Calculated properties

Calculations on Zn substituting for Na in NaYP2O7 [P21] (1 in 4) with mTASK yield a total magnetization of the cell of 1 μB and a largest on-site spin moment of 0.502 μB.
With PBEsol+SOC, we obtain for the point defect Sc_Ca in α-PbO2-type CaCl2 (1 in 8) a total magnetization of the cell of 0.999 μB, a largest on-site spin moment of 0.716 μB and a maximum absolute site-resolved orbital moment m_orb of 0.005 μB.
With MS2, we obtain for the neutral point defect As_In (next to 3 As and 1 P) in In3P2As [P6_3mc] (36-atom cell) a total magnetization of the cell of 0.000 μB and a largest on-site spin moment of 0.000 μB.
With r²SCAN, we obtain for Sb substituting for Fe in K2FeGeTe4 [I-42m] (1 in 4) a total magnetization of the cell of 11 μB and a largest on-site spin moment of 3.450 μB.
With r²SCAN, we obtain for a neutral Ge vacancy in SrMoGeO5 [C2/c] (32-atom cell) (remark: doubtful: the moment doesn't fit the electron count, so bands are partly filled on this k-mesh) a total magnetization of the cell of 1.333 μB and a largest on-site spin moment of 0.347 μB.
With LDA, we obtain for a neutral Sc vacancy (site 4 of 4) in Sc5In3N8 [Fmm2] (32-atom cell) a total magnetization of the cell of 1.013 μB and a largest on-site spin moment of 0.108 μB.
With r²SCAN, we obtain for a neutral Mg vacancy in KMgBi [P4/nmm] (24-atom cell) (remark: doubtful: the moment doesn't fit the electron count, so bands are partly filled on this k-mesh) a total magnetization of the cell of 0.848 μB and a largest on-site spin moment of 0.110 μB.
With r²SCAN, we obtain for the neutral point defect Rb_i in Rb2LiTiCl6 [P-3m1] (30-atom cell) a total magnetization of the cell of 4 μB and a largest on-site spin moment of 1.108 μB.